When V6IrGe in Pm-3 is calculated with r²SCAN, the unscreened Drude plasma frequency ħω_p is 2.96 eV, the lowest plasmon energy is 22.26 eV, the quasi-static Q_LSPR (−ε1/ε2) at 633 nm is 0.15, the solar absorptance of an opaque sample is 34 %, the fraction of daylight transmitted by a 10-nm-thick film is 12 % and the mean interband ε″ (800–2500 nm) is 60.